Simulation summary

crystal, symmetry, system, method, remark, result
caesium disulfate, "C2, #5", -, "an independent-particle absorption spectrum (r2SCAN, shifted to HSE06's gap)", -, photon energy at which absorption reaches 1 per μm 8.11 eV; electronic permittivity by independent particles 2.28; Abbe number 74.7; spread of the onset of absorption between polarisations 0.30 eV; theoretical height of the onset of absorption above the band gap 1.23 eV
BaNb2Te4, "Pmm2, #25", -, "r2SCAN+rVV10 with independent particles and G0W0's gap, where absorption reaches 1 per μm", "by direct transitions alone, 0.47 eV above the indirect gap", photon energy at which absorption reaches 1 per μm 0.96 eV
SbOF3, "P-1, #2", -, "r2SCAN+rVV10 with independent particles and HSE06's gap, where absorption reaches 1 per μm", 0.51 eV above the gap, photon energy at which absorption reaches 1 per μm 4.93 eV
NaLiBe2F6, C2/c, "gap: G0W0, wavelength: 157, thickness: 500", "r2SCAN with independent particles and G0W0's gap, where absorption reaches 1 per μm", -, photon energy at which absorption reaches 1 per μm 13.42 eV
InAl3Se4, "R3m, #160", -, "r2SCAN+rVV10 with independent particles and HSE06's gap, where absorption reaches 1 per μm", 0.92 eV above the gap, photon energy at which absorption reaches 1 per μm 2.79 eV
Be10P2Se7, "P3m1, #156", -, "r2SCAN+rVV10 with independent particles and HSE06's gap, where absorption reaches 1 per μm", "by direct transitions alone, 1.52 eV above the indirect gap", photon energy at which absorption reaches 1 per μm 3.70 eV
CdSnSBr2, Cmcm, -, "r2SCAN+rVV10 with independent particles and HSE06's gap, where absorption reaches 1 per μm", "by direct transitions alone, 0.24 eV above the indirect gap", photon energy at which absorption reaches 1 per μm 3.23 eV
Y3HgInCl12, "Cm, #8", -, "r2SCAN+rVV10 with independent particles and HSE06's gap, where absorption reaches 1 per μm", 1.98 eV above the gap, photon energy at which absorption reaches 1 per μm 3.05 eV
InSn8, "Imma, #74", -, "r2SCAN+rVV10 with independent particles and HSE06's gap, where absorption reaches 1 per μm", "by direct transitions alone, 0.23 eV above the indirect gap", photon energy at which absorption reaches 1 per μm 0.86 eV
chalcopyrite-type zinc germanium diphosphide, -, -, "r2SCAN with independent particles and r2SCAN's gap, where absorption reaches 1 per μm", "by direct transitions alone, 0.54 eV above the indirect gap", photon energy at which absorption reaches 1 per μm 1.97 eV
In3SnPSe3, "P3m1, #156", -, "an independent-particle absorption spectrum (r2SCAN, shifted to HSE06's gap)", "by direct transitions alone, 0.09 eV above the indirect gap", photon energy at which absorption reaches 1 per μm 0.93 eV
BaCuTeF, "P4/nmm, #129", -, "r2SCAN+rVV10 with independent particles and HSE06's gap, where absorption reaches 1 per μm", -, photon energy at which absorption reaches 1 per μm 2.60 eV
CsSn2Br5, "I4/mcm, #140", -, "r2SCAN+rVV10 with independent particles and HSE06's gap, where absorption reaches 1 per μm", "by direct transitions alone, 0.21 eV above the indirect gap", photon energy at which absorption reaches 1 per μm 3.30 eV
ScTa2O2N3, "Cmcm, #63", -, "r2SCAN with independent particles and HSE06's gap, where absorption reaches 1 per μm", "by direct transitions alone, 0.08 eV above the indirect gap", photon energy at which absorption reaches 1 per μm 2.62 eV
silicon(II) bromide, "Pnma, #62", -, "an independent-particle absorption spectrum (r2SCAN, shifted to HSE06's gap)", "by direct transitions alone, 0.10 eV above the indirect gap", photon energy at which absorption reaches 1 per μm 2.62 eV
NbBrCl3, C2/m, -, "r2SCAN+rVV10 with independent particles and HSE06's gap, where absorption reaches 1 per μm", 0.59 eV above the gap, photon energy at which absorption reaches 1 per μm 2.62 eV
Sr2Sb2O2Se3, "C2/c, #15", -, "r2SCAN+rVV10 with independent particles and HSE06's gap, where absorption reaches 1 per μm", "by direct transitions alone, 0.09 eV above the indirect gap", photon energy at which absorption reaches 1 per μm 1.74 eV
InZrCl4F, C2/m, -, "r2SCAN+rVV10 with independent particles and G0W0's gap, where absorption reaches 1 per μm", "by direct transitions alone, 0.40 eV above the indirect gap", photon energy at which absorption reaches 1 per μm 4.85 eV
Ba2Zn2As2O, "P-6m2, #187", -, "r2SCAN with independent particles and r2SCAN's gap, where absorption reaches 1 per μm", -, photon energy at which absorption reaches 1 per μm 1.05 eV
CsAuSe, "Cmcm, #63", -, "an independent-particle absorption spectrum (r2SCAN, shifted to HSE06's gap)", "by direct transitions alone, 0.37 eV above the indirect gap", photon energy at which absorption reaches 1 per μm 2.97 eV
CaSnSiS4, P21, -, "r2SCAN+rVV10 with independent particles and HSE06's gap, where absorption reaches 1 per μm", -, photon energy at which absorption reaches 1 per μm 2.60 eV
TiGeO3, "R-3, #148", -, "r2SCAN with independent particles and HSE06's gap, where absorption reaches 1 per μm", "by direct transitions alone, 0.48 eV above the indirect gap", photon energy at which absorption reaches 1 per μm 2.47 eV
SrTiCl6, P1, -, "r2SCAN+rVV10 with independent particles and HSE06's gap, where absorption reaches 1 per μm", "by direct transitions alone, 0.06 eV above the indirect gap", photon energy at which absorption reaches 1 per μm 3.45 eV
Rb3KTe4, "P-6m2, #187", -, "an independent-particle absorption spectrum (r2SCAN, shifted to HSE06's gap)", -, photon energy at which absorption reaches 1 per μm 3.04 eV; electronic permittivity by independent particles 4.29; spread of the onset of absorption between polarisations 0.73 eV; theoretical height of the onset of absorption above the band gap 1.94 eV